rev-vdW-DF2 predicts that AuPS2 (Pm) has a harmonic mean of the directional hole effective masses of 0.844 m0, a polycrystalline shear modulus in the Voigt-Reuss-Hill approximation of 15.23 GPa, an aggregate Young's modulus Y (VRH) of 38.97 GPa and a VRH Poisson's ratio of 0.279.
r2SCAN+SOC gives K2Mg2AsSb (P4mm, tetragonal) (remark: doubtful) a harmonic mean of the directional hole effective masses of 0.559 m0.
rMS-RPBEl gives HfSSe (C2/c, monoclinic) a harmonic mean of the directional hole effective masses of 0.324 m0.
DFT (r2SCAN) predicts that CdBe2HgTe4 (I-42m) has a harmonic mean of the directional hole effective masses of 0.235 m0, a polycrystalline shear modulus in the Voigt-Reuss-Hill approximation of 22.85 GPa, an aggregate Young's modulus Y (VRH) of 59.33 GPa, an elastic constant C11 of 67.65 GPa, an elastic constant C12 of 37.44 GPa and an elastic constant C13 of 39.11 GPa.
rVV10 gives Ga2Te5 (digallium pentatelluride) (C2/m, monoclinic) a harmonic mean of the directional hole effective masses of 0.259 m0, a polycrystalline shear modulus in the Voigt-Reuss-Hill approximation of 13.13 GPa, an aggregate Young's modulus Y (VRH) of 33.03 GPa, a frequency of the highest optical mode at Γ in the computed cell of 226.1 cm^-1 and a VRH Poisson's ratio of 0.258.
DFT (LDA) predicts that BiSbSSe2 (Cm, monoclinic) has a harmonic mean of the directional hole effective masses of 0.495 m0.
BLYP+D3(BJ) gives CsLiCdO2 (P-1) a harmonic mean of the directional hole effective masses of 2.490 m0.
rVV10 predicts that WMo4Se10 (Cm) has a harmonic mean of the directional hole effective masses of 0.938 m0.
hybrid DFT (HSE06) predicts that AlIn3Ga6P10 (P1, triclinic) has a harmonic mean of the directional hole effective masses of 0.280 m0 and an excess enthalpy over a mechanical mixture of Imm2 In2Ga3P5 and Imm2 Al2Ga3P5 of 0.608 meV per atom.
MS0 predicts that Na6OTe2 (P-3m1, trigonal) (remark: doubtful) has a harmonic mean of the directional hole effective masses of 1.080 m0.
r2SCAN+rVV10 gives Cd5S4Se (I-4, tetragonal) a harmonic mean of the directional hole effective masses of 0.321 m0.
OFR2 gives SnC5Si2 (I-4, tetragonal) a harmonic mean of the directional hole effective masses of 0.431 m0.
DFT-PBEsol gives Ga3AlP2SbAs (P1, triclinic) (remark: doubtful: the gap is so narrow that the bands may be inverted) a harmonic mean of the directional hole effective masses of 0.130 m0.
DFT (r2SCAN) gives CaSn2Se3 (C2/m, monoclinic) a harmonic mean of the directional hole effective masses of 0.142 m0.
DFT-PBEsol predicts that K4Cu2SbBi (Amm2) has a harmonic mean of the directional hole effective masses of 0.604 m0, a polycrystalline shear modulus in the Voigt-Reuss-Hill approximation of 8.69 GPa, an aggregate Young's modulus Y (VRH) of 22.59 GPa, a VRH Poisson's ratio of 0.300, a longitudinal wave velocity of the polycrystalline aggregate of 2.771 km s⁻¹ and a transverse sound velocity vt of the polycrystalline aggregate of 1.481 km s⁻¹.
TASK gives KClF6 (R-3, rhombohedral) a harmonic mean of the directional hole effective masses of 5.051 m0.
DFT-PBEsol gives Cd2SnGeP3As (P1) a harmonic mean of the directional hole effective masses of 0.086 m0, a polycrystalline shear modulus in the Voigt-Reuss-Hill approximation of 31.25 GPa, an aggregate Young's modulus Y (VRH) of 80.94 GPa, a frequency of the highest optical mode at Γ in the computed cell of 354.8 cm^-1, an excess enthalpy over a mechanical mixture of C2 Cd2Ge2P3As and C2 Cd2Sn2P3As of 3.263 meV per atom and a VRH Poisson's ratio of 0.295.
rVV10 gives Y2CBr2 (R-3m, rhombohedral) (remark: doubtful) a harmonic mean of the directional hole effective masses of 0.852 m0.
DFT (r2SCAN) gives LiTaCoGa (F-43m) a harmonic mean of the directional hole effective masses of 0.492 m0.
hybrid DFT (HSE06) predicts that Cs2Rb2HgBi2 (R-3m) (remark: doubtful) has a harmonic mean of the directional hole effective masses of 1.161 m0.
PBEsol+D3(BJ) predicts that BaSrAgSbO6 (I-4, tetragonal) (remark: doubtful) has a harmonic mean of the directional hole effective masses of 1.738 m0.
DFT-PBEsol predicts that MgLa2PtO6 (P2_1/c, monoclinic) has a harmonic mean of the directional hole effective masses of 1.949 m0, a polycrystalline shear modulus in the Voigt-Reuss-Hill approximation of 65.42 GPa, an aggregate Young's modulus Y (VRH) of 172.2 GPa, a VRH Poisson's ratio of 0.316 and a longitudinal wave velocity of the polycrystalline aggregate of 5.516 km s⁻¹.
DFT (r2SCAN) gives Cs2BaSn2S4 (C2/m) a harmonic mean of the directional hole effective masses of 0.639 m0.
DFT-PBEsol predicts that Sr6SiGeO2 (Pmn21) (remark: doubtful: the gap is so narrow that the bands may be inverted) has a harmonic mean of the directional hole effective masses of 0.141 m0.